- Al3Sc (Pm-3m), Ar on Al's site: RPBE + defect scattering theory (remark: not checked against measurements) residual resistivity in the dilute limit 24.4 μΩ cm per at.%
- zinc-blende SiC, carbon–silicon divacancy, 3C polytype, charge 0, spin 1, about C3v symmetry, nucleus: C with 4 Si at 1.88 to 1.91 Å, 2.98 Å from the atom with the most spin, mean of 3 alike: HSE06 isotropic ¹³C hyperfine coupling a 5.29 MHz, axial ¹³C hyperfine coupling b (A∥ = a + 2b) 1.39 MHz, net spin on the atom (in its Voronoi cell) 0.024 electrons, net s spin on the atom (in its PAW sphere) 0.002 electrons, net p spin on the atom (in its PAW sphere) 0.013 electrons
- product-side complex on the gas-phase pathway from MoOF$_4$ + SiH(NH$_2$)$_3$ to MoH(O)F$_3$ + SiF(NH$_2$)$_3$, singlet; second reactant: a molecular model of a hydride on nitride; surface modeled: silicon nitride: ωB97X-D3(BJ) Mo-F distance (bond that the reaction breaks) 3.86 Å, Mo-F Mayer bond order (bond that the reaction breaks) 0.00, Si-H distance (bond that the reaction breaks) 2.85 Å, Si-H Mayer bond order (bond that the reaction breaks) 0.00, Mo-H distance (bond that the reaction forms) 1.69 Å, Mo-H Mayer bond order (bond that the reaction forms) 0.92
- w-Zn$_{0.67}$Mg$_{0.33}$O containing uncompensated V_O at 2.08% of the O sites, cell and ions relaxed to zero stress, single Zn$_{32}$Mg$_{16}$O$_{47}$ SQS cell: HSE06 (remark: this method missed its lab check) calculated band gap (counting any defect levels) 2.62 eV
- gas-phase reaction RuI3 → RuI2 + I: a collision-limit estimate on ωB97M-V//PBE0-D3(BJ) (remark: not checked against measurements; spin-orbit coupling is treated only roughly) log10 of an upper bound on the high-pressure rate constant in s⁻¹ (200 °C) 0.6, log10 of an upper bound on the high-pressure rate constant in s⁻¹ (300 °C) 3.2, log10 of an upper bound on the high-pressure rate constant in s⁻¹ (400 °C) 5.0
- normal In-O bond near the interface of a-Al$_2$O$_3$ on a-InGaZnO$_4$, 3.3 Å into the amorphous InGaZnO4 from interface 2, total charge 0, reaction: In-O + H2 → In-H + H-O: RPBE + transition-state theory with a kT/h prefactor (remark: one path at one site in one model; may include a change elsewhere in the stack; not checked against measurements) log10 of the zero-point-corrected forward rate per second (at 125 °C) -0.3, log10 of the zero-point-corrected forward rate per second (at 400 °C) 5.3
- organosilicate glass (SiCOH) with CH3/Si = 2/3 (Si$_{27}$C$_{18}$O$_{45}$H$_{54}$ model), reaction Si-CH3 + HCl → Si-Cl + CH4 of one molecule with one Si-CH3 bond, one bond selected for low E$_{TS}$, r = 1.84 Å, θ(Si–C–X) = 109°/112°/112°, nearest neighbors of attacked Si: 3 O and 1 C, of leaving C: 3 H and 1 Si: r2SCAN+rVV10 (remark: not checked against measurements; the glass is a bond-switching model) energy of the molecule beside the bond before it reacts (relative to the free gas and the empty glass) -0.37 eV
- Ta in place of Zr at the 180° domain wall on (010) in polar orthorhombic (Pca21) ZrO2, with the tetragonal pattern reversed and the polar layers in register, which is locally Pbca, charge +1, defect at (0, 0, 0) of the non-polar parent's cell, one defect per 54 Å² of wall: PBEsol on r2SCAN+rVV10 geometries (remark: not checked against measurements; uncorrected for its images' field, which can attract the wall) binding energy to the wall (positive if they attract) -0.005 eV, size of its energy difference between the two domains 0.000 eV